compound & space group & functional & formation energy [eV per atom] \\
\hline
LaAgAl2 & Cmcm & DFT-r2SCAN & -0.4 \\